Calculations on the ZrNb$_{2}$C$_{3}$(010) surface in Immm, no. 71 (t$_{film}$ = 6.8 Å) with optB88-vdW (remark: doubtful: it includes the strain energy of another functional's geometry) yield a specific surface energy of 1.74 J/m². With HSE06 hybrid DFT, we obtain for the Sc$_{3}$Ir$_{2}$Cu(100) surface in Cmmm, no. 65 (t$_{film}$ = 4.6 Å) (remark: doubtful: it includes the strain energy of another functional's geometry) a specific surface energy of 1.53 J/m². Calculations on the Y$_{4}$SnC$_{2}$Bi(11-20) surface in P-6m2, no. 187 (t$_{film}$ = 9.0 Å) with r2SCAN+D3(BJ)-ATM (remark: doubtful: it includes the strain energy of another functional's geometry) yield a specific surface energy of 1.35 J/m². Calculations on the W$_{7}$Ag(100) surface in Cmmm, no. 65 (t$_{film}$ = 7.9 Å) with PET-MAD-S 1.6 (machine-learned potential) yield a specific surface energy of 3.61 J/m². Calculations on the (110) surface of FeRhCoGa in F-43m (4.1 Å film) with DFT (PBEsol) yield a specific surface energy of 2.11 J/m². With HSE06 hybrid DFT, we obtain for the Hf$_{2}$ZrC$_{2}$N(11-20) surface in P-3m1, no. 164 (t$_{film}$ = 9.8 Å) (remark: doubtful: it includes the strain energy of another functional's geometry) a specific surface energy of 3.58 J/m². With DFT (PBEsol), we obtain for the (010) surface of ZrPtGe in Pnma (4.0 Å film) a specific surface energy of 1.92 J/m². Calculations on the La$_{2}$PtAs$_{2}$(10-10) surface in P6$_{3}$/mmc, no. 194 (t$_{film}$ = 15.0 Å) with HSE06 hybrid DFT (remark: doubtful: it includes the strain energy of another functional's geometry) yield a specific surface energy of 1.35 J/m². With r2SCAN meta-GGA, we obtain for the (010) surface of GeSiCSn in Pmm2 (13.2 Å film) a specific surface energy of 1.15 J/m². With DFT (PBEsol), we obtain for the CaAuAl$_{2}$(001) surface in Cmcm, no. 63 (t$_{film}$ = 7.0 Å) a specific surface energy of 1.38 J/m². Calculations on the ordered In$_{1.5}$Ga$_{0.5}$NAs(010) surface in Cm, no. 8 (t$_{film}$ = 9.6 Å) with r2SCAN meta-GGA yield a specific surface energy of 0.64 J/m². Calculations on the MnFeSn$_{4}$(100) surface in I422, no. 97 (t$_{film}$ = 9.7 Å) with r2SCAN meta-GGA (remark: doubtful: it includes the strain energy of another functional's geometry) yield a specific surface energy of 0.87 J/m². Calculations on the SrPd$_{2}$Sb$_{2}$(100) surface in P4/nmm, no. 129 (t$_{film}$ = 9.3 Å) with DFT (PBEsol) yield a specific surface energy of 0.77 J/m². Calculations on the Sc$_{2}$Co$_{3}$Ga(10-10) surface in P6$_{3}$/mmc, no. 194 (t$_{film}$ = 12.9 Å) with HSE06 hybrid DFT (remark: doubtful: it includes the strain energy of another functional's geometry) yield a specific surface energy of 1.72 J/m². With r2SCAN meta-GGA, we obtain for the MnOF$_{2}$(010) surface in P2$_{1}$/c, no. 14 (t$_{film}$ = 4.9 Å) a specific surface energy of 0.39 J/m². Calculations on the PdCuZnAl(110) surface in P4mm, no. 99 (t$_{film}$ = 10.7 Å) with DFT (PBEsol) yield a specific surface energy of 1.37 J/m². With HSE06 hybrid DFT, we obtain for the Ti$_{2}$TaMo$_{6}$(001) surface in C2/m, no. 12 (t$_{film}$ = 8.2 Å) (remark: doubtful: it includes the strain energy of another functional's geometry) a specific surface energy of 3.03 J/m². With DFT (PBEsol), we obtain for the VRh(100) surface in Cmmm, no. 65 (t$_{film}$ = 17.3 Å) a specific surface energy of 3.23 J/m². With HISS, we obtain for the (100) surface of BaCrS2 in P4/nmm (9.1 Å film) (remark: doubtful: it includes the strain energy of another functional's geometry) a specific surface energy of 0.58 J/m². Calculations on the PuTe$_{2}$(101) surface in P4/nmm, no. 129 (t$_{film}$ = 7.8 Å) with DFT-LDA yield a specific surface energy of 0.74 J/m². Calculations on the (110) surface of CuV2O6 in P-1 (9.6 Å film) with PET-OMat-S (machine-learned potential) yield a specific surface energy of 0.62 J/m². Calculations on the (110) surface of Mo4Rh5Zn in P4/mmm (7.7 Å film) with r2SCAN meta-GGA yield a specific surface energy of 2.80 J/m². Calculations on the Sr$_{2}$CdPAs(110) surface in Cmc2$_{1}$, no. 36 (t$_{film}$ = 12.6 Å) with MS0 (remark: doubtful: it includes the strain energy of another functional's geometry) yield a specific surface energy of 0.89 J/m². Calculations on the (001) surface of La2IrRhB2N2 in P-4m2 (7.5 Å film) with HSE06 hybrid DFT (remark: doubtful: it includes the strain energy of another functional's geometry) yield a specific surface energy of 0.98 J/m².